Simulation summary

| Formula | System | Functional | Remark | Shortest bond from adsorbate N to surface Ir [Å] | Shortest bond from adsorbate O to surface Ir [Å] | N-N bond length within the adsorbate [Å] | N-O bond length within the adsorbate [Å] |
|---|---|---|---|---|---|---|---|
| N$_2$O on CO-precovered Ir(111) (7.8 CO/nm²) | 1.03 nm² cell | rev-vdW-DF2 | the layer rearranges into a higher form than its reference, and a lower one may exist | 2.02 | 2.08 | 1.21 | 1.34 |